LAK on r²SCAN geometries predicts that an H atom (neighbours Ga at 1.68 Å (which has 4 O), In at 1.88 Å (4 O); nearest O at 2.43 and 2.44 Å) at an O vacancy with one H 3.4 Å away (charge 0; as H on metal; the missing O was bonded to 2 In and 1 Ga; the metals nearest to the vacant site are In at 2.0 Å, In at 2.1 Å, In at 3.4 Å, In at 3.5 Å and In at 3.7 Å) in amorphous In-Ga oxide (In:Ga = 3:1) (remark: not checked against measurements; a learned potential made the glass; this form is never the stable one in HSE06) has a Fermi contact term of the ¹H hyperfine interaction of 10.1 MHz, an A_min(¹H) (hyperfine principal value of smallest magnitude) of 8.8 MHz, an intermediate-magnitude principal value of the ¹H hyperfine tensor of 9.0 MHz and a largest-magnitude eigenvalue of the ¹H hyperfine matrix of 12.6 MHz. harmonic transition-state theory on r²SCAN+rVV10//rev-vdW-DF2 predicts that the reaction Al(CH₃)₃Cl* → Al(CH₃)₂Cl* + CH₃* on Al/Cu-terminated η2-CuAl(001) (axes b < c < a) (remark: the same calculation in rev-vdW-DF2 missed its lab check on barriers; further bonds break past the saddle) has a log10(k_1/s⁻¹), forward step, T = 200 °C of 10.7, a log10(k_1/s⁻¹), forward step, T = 300 °C of 10.9, a log10(k_1/s⁻¹), forward step, T = 400 °C of 11.0 and a log10 of the backward rate constant in site⁻¹ s⁻¹ at 300 °C and unit coverages of 4.3. harmonic transition-state theory on rev-vdW-DF2 predicts that the reaction Rh(C2H4)2(acac)* → Rh(C2H4)2* + acac* on Rh(111) precovered with 10.2 H per nm² (1.57 nm² cell, acac: acetylacetonate) (remark: this method missed its lab check on clean surfaces' barriers; any barrier to entering the layer is left out; may be too fast, as any rise to the separated fragments isn't counted) has a log10 of the reactive sticking coefficient at 300 °C, neglecting site blocking by the layer of 0.0. r²SCAN+rVV10//rev-vdW-DF2 predicts that CH₃CH(CH₃)OH* → CH₃CH(CH₃)O* + H* on Mo(110) already carrying 10.7 × 10¹⁴ O adatoms/cm² (1.12 nm² of surface per periodic cell) (remark: the same calculation in rev-vdW-DF2 missed its lab check on clean surfaces' barriers; the layer has a lower arrangement that the search missed; any barrier to entering the layer is left out) has an apparent activation energy relative to the gas-phase reactant of -0.76 eV. HSE06 gives N_O with added H near the a-SiO₂/a-InGaZnO₄ interface (6.3 Å from interface 2 on the amorphous InGaZnO₄ side) (remark: one site in one model; includes a wider rearrangement of the stack; an unsure charge correction; its depth differs with its charge; the passivant doesn't stay bonded at the defect; not checked against measurements) a passivation reaction energy referenced to H₂ molecules, with the Fermi level at mid-gap of amorphous InGaZnO₄ (negative = exothermic) of -2.10 eV. transition-state theory with Eckart tunneling on CCSD(T)//ωB97X-D3(BJ) gives the gas-phase ligand exchange InF3 + SiH2Cl2 → InHF2 + SiHCl2F (remark: not checked against measurements; overstated, as the saddle lies below the reactants; its basis overbinds saddles with such heavy atoms, so the barrier is probably too low) a log₁₀ of the rate coefficient in cm³ molecule⁻¹ s⁻¹ at 100 °C in the high-pressure limit of -13.5, a log₁₀ of the rate coefficient in cm³ molecule⁻¹ s⁻¹ at 200 °C in the high-pressure limit of -13.7, a log₁₀ of the rate coefficient in cm³ molecule⁻¹ s⁻¹ at 300 °C in the high-pressure limit of -13.8 and a log₁₀ of the rate coefficient in cm³ molecule⁻¹ s⁻¹ at 400 °C in the high-pressure limit of -13.9. LAK on r²SCAN geometries predicts that a Ga atom (with a share of the trapped electrons; neighbours O at 1.83, 1.83 and 1.96 Å; nearest metal In at 2.63 Å; 1.67 Å from the defect) at an O vacancy with one H 3.9 Å away (charge -1; as H on metal; the missing O was bonded to 1 In and 2 Ga; the metals nearest to the vacant site are In at 1.4 Å, Ga at 1.7 Å, Zn at 2.2 Å, Ga at 2.8 Å and Zn at 3.6 Å) in amorphous InGaZnO_x (In/Ga/Zn molar ratio 1/2/1) (remark: such values missed their lab check; a learned potential made the glass; metals trap two of the electrons, and in HSE06 such forms are almost never as stable as charge +1) has a nuclear quadrupole coupling constant C_Q of ⁷¹Ga of 21.7 MHz and an EFG asymmetry parameter η of 0.50. r²SCAN+rVV10 predicts that the reaction O-H* + (O)2MoCl3* → (O)3MoCl2* + HCl (later ligand exchange; following O-H* + MoCl5 → O-MoCl4* + HCl and then O-H* + O-MoCl4* → (O)2MoCl3* + HCl; the grafted Mo is bonded to two O and one OH of the surface) on α-Al₂O₃(0001), hydroxylated, 15.3 bridging OH groups/nm² (cell cross-section 1.37 nm² parallel to the surface) has a Bader charge of reacting Mo (TS) of 2.44 e and a Bader charge of reacting Cl (TS) of -0.69 e. r2SCAN predicts that an O atom (bonded to 2 In and 2 Zn; 2.80 Å from the defect) at an O vacancy with one H 2.1 Å away (charge -1; as H on metal; the missing O was bonded to 2 In and 2 Zn; the metals nearest to the vacant site are Zn at 1.7 Å, In at 2.0 Å, Zn at 2.3 Å, In at 2.6 Å and Zn at 2.6 Å) in indium zinc oxide (amorphous, 1 In per 3 Zn) (remark: not checked against measurements; a learned potential made the glass; it may ionize in a larger cell; metals trap two of the electrons, and in HSE06 such forms are almost never as stable as charge +1; without the cell's charged background, about 0.2 eV higher per unit of positive charge; with the core hole its sign may differ) has a ΔE_B(O 1s, initial state) with respect to the pristine-film O average of -0.45 eV and an initial-state O 1s core-level binding energy shift relative to the same atom in the defect-free structure of 0.16 eV. r²SCAN with HSE06 band edges predicts that substitutional potassium on the boron site in cubic BAs (space group F4̄3m) (chemical potentials referenced to the elemental phases) (remark: not converged with the cell's size; not checked against measurements) has a formation energy ΔE_f with the Fermi level at the center of the bandgap of 7.26 eV and a stable charge state q at midgap E_F of 0.00 e. TASK on r²SCAN geometries gives GaP:Si (F-43m, N_Si = 3.9×10²⁰ cm⁻³, 1.56% of P sites) (neutral dopants arranged periodically, fixed undoped r2SCAN cell, without spin-orbit interaction) (remark: not checked against measurements) a valence band maximum relative to the Fermi level in the undoped crystal with the same hole density and a uniform neutralising background of 0.145 eV. RPBE predicts that germanium at the coincidence-lattice interface between Mo(110) and the Si-terminated (111) face of cubic 3C-SiC (one solute atom per 0.84 nm², with SiC strained 2.3% and 0.2% to fit a 6:5 surface-cell match at 19.5° rotation) (remark: the same calculation in r2SCAN missed its lab check; an idealized interface, with no sites tried inside the SiC; includes a transfer of charge that parted faces wouldn't have) has a Rice-Wang change in work of separation per solute atom, solute on the SiC fracture surface (negative if embrittling) of -1.15 eV.